{"compound": "molybdenum iron carbide Mo3Fe3C", "space_group": "Fd-3m", "method": "r2SCAN", "formation energy [eV/atom]": 0.0}
{"compound": "Cr2Sb2O11", "space_group": "R-3m", "method": "r2SCAN+U", "formation energy [eV/atom]": -1.5}
{"compound": "LaZnPO", "space_group": "P4/nmm", "method": "HSE06", "formation energy [eV/atom]": -2.0}
{"compound": "cesium neodymium selenide CsNd3Se4", "space_group": "P63/mmc", "method": "r2SCAN+rVV10", "formation energy [eV/atom]": -2.1}
{"compound": "SrSn(AsO4)2", "space_group": "C2/m", "method": "HSE06", "formation energy [eV/atom]": -1.8}
{"compound": "ThPdAl3 intermetallic", "space_group": "I4mm", "method": "r2SCAN", "formation energy [eV/atom]": -0.7}
{"compound": "Ti2CuIn intermetallic", "space_group": "I4/mmm", "method": "r2SCAN", "formation energy [eV/atom]": -0.2}
{"compound": "scandium platinum gallium germanide Sc2Pt4GaGe", "space_group": "P4/mmm", "method": "r2SCAN", "formation energy [eV/atom]": -1.0}
{"compound": "copper niobium oxide Cu3Nb7O19", "space_group": "P63/m", "method": "r2SCAN+rVV10", "formation energy [eV/atom]": -2.5}
{"compound": "VPd6Al intermetallic", "space_group": "P4/mmm", "method": "r2SCAN", "formation energy [eV/atom]": -0.5}
{"compound": "PaTaO5", "space_group": "C2/c", "method": "r2SCAN", "formation energy [eV/atom]": -3.5}
{"compound": "strontium rhodium oxide Sr3Rh2O7", "space_group": "Ccce", "method": "r2SCAN", "formation energy [eV/atom]": -2.1}
{"compound": "rhombohedral BiAlO3", "method": "r2SCAN+rVV10", "formation energy [eV/atom]": -2.3}
{"compound": "SrSbSe2F", "space_group": "P4/nmm", "method": "rev-vdW-DF2", "formation energy [eV/atom]": -1.8}
{"compound": "Sc4SbTe3", "space_group": "P63/mmc", "method": "r2SCAN", "formation energy [eV/atom]": -1.3}
{"compound": "TcNi7 intermetallic", "space_group": "Fm-3m", "method": "r2SCAN", "formation energy [eV/atom]": 0.1}
{"compound": "cerium thorium oxide Ce2ThO6", "space_group": "Immm", "method": "r2SCAN", "formation energy [eV/atom]": -3.9}
{"compound": "Ca2La2MgTi3O12", "space_group": "P1", "method": "r2SCAN+rVV10", "formation energy [eV/atom]": -3.6}
{"compound": "silver lead sulfide Ag2PbS3", "space_group": "P21/c", "method": "r2SCAN", "formation energy [eV/atom]": -0.1}
{"compound": "zinc chloride ZnCl2", "space_group": "I-42d", "method": "r2SCAN", "formation energy [eV/atom]": -1.4, "measured": "formation enthalpy = -415.3 kJ/mol, or -1.435 eV/atom (α, 298 K)"}
{"compound": "Ca3Nb2O8", "space_group": "I41/a", "method": "r2SCAN", "formation energy [eV/atom]": -3.2}
{"compound": "samarium nickel phosphide SmNi4P2", "space_group": "P42/mnm", "method": "r2SCAN", "formation energy [eV/atom]": -0.8}
{"compound": "yttrium copper sulfide YCuS2", "space_group": "Pnma", "method": "r2SCAN", "formation energy [eV/atom]": -1.6}
{"compound": "LaAg4Ga2 intermetallic", "space_group": "Cmmm", "method": "PBEsol", "formation energy [eV/atom]": -0.3}
{"compound": "barium indium tantalum oxide Ba4InTaO8", "space_group": "Cmmm", "method": "HSE06", "formation energy [eV/atom]": -2.7}
{"compound": "BaPd3As", "space_group": "Imma", "method": "r2SCAN", "formation energy [eV/atom]": -0.7}
{"compound": "nickel gold antimonide NiAuSb2", "space_group": "P-3m1", "method": "r2SCAN", "formation energy [eV/atom]": -0.1}
{"compound": "TcRh intermetallic", "space_group": "P-6m2", "method": "r2SCAN", "formation energy [eV/atom]": -0.1}
{"compound": "10H-SiC", "space_group": "P3m1", "method": "HSE06", "formation energy [eV/atom]": -0.3, "measured": "SiC (phase not stated): formation enthalpy = -65.3 kJ/mol, or -0.338 eV/atom (298 K)"}
{"compound": "barium copper selenide BaCu3Se3", "space_group": "Pm-3n", "method": "r2SCAN", "formation energy [eV/atom]": -0.8}
{"compound": "YCo2Ga3", "space_group": "Cmcm", "method": "r2SCAN", "formation energy [eV/atom]": -0.4}
{"compound": "ScSnO", "space_group": "P4/nmm", "method": "PBEsol", "formation energy [eV/atom]": -2.1}